A (100) film of Hf2Co2In (about 7 Å thick (on the ordered crystal's own axes), with Ni for the outermost Co) was studied in PBEsol, where its avg. NN distance rNN equals 2.529 Å, its height difference Δz between the highest and lowest atoms equals 5.498 Å and its nearest-neighbor distance between a substituted site and the rest of the film equals 2.521 Å.
Within HISS, a neutral Hf antisite on the W site (Hf(W)) (site 1 of 2) in ordered Hf₀.₅Ti₀.₅WO₄ (Imm2) (36-atom cell) is found to have an electronic density of states near the Fermi level (within about 0.4 eV) of 0.151 states/eV per atom.
Within HISS+SOC, the (11-20) surface plane of InSbSn (P3m1) (4.3 Å film) (remark: doubtful) is found to have an electron affinity of 4.15 eV.
A neutral N vacancy (V(N)) (site 5 of 5) in Al₅GaN₅P (Cm) (36-atom cell, from the pure elements) was studied in SOGGA (remark: doubtful: it includes the strain energy of another functional's geometry), where its formation energy E_f equals 4.75 eV.
The (100) surface plane of AuBaSc (P4/nmm) (9.6 Å film) was studied in PBEsol, where its electronic density of states near the Fermi level (within about 0.2 eV) equals 1.507 states/eV per atom.
Within PBEsol, the (110) surface plane of Cs₂F₆RuTl (Fm-3m) (9.8 Å film) is found to have a calculated band gap Eg of 0.00 eV.
Vanadium on the Si site in AlCNSi (P3m1) (1 in 18) was studied in HSE06, where its calculated largest Eg near the Fermi energy equals 1.318 eV, its calculated energy separation between the highest filled and lowest empty states equals 1.207 eV, its M_tot per cell equals 1 Bohr magnetons and its largest on-site spin moment equals 1.001 Bohr magnetons.
The (010) surface plane of GeS₅Sc₆ (C2/m) (5.5 Å film) was studied in r²SCAN, where its electronic density of states near the Fermi level (within about 0.2 eV) equals 0.383 states/eV per atom.